Computed values

Formula & Space group & Functional & DD-r2SCANH minimum direct gap minus fundamental gap [eV] \\
\hline
NaLi2Sb & Fm-3m & DD-r2SCANH with spin-orbit coupling & 1.31 \\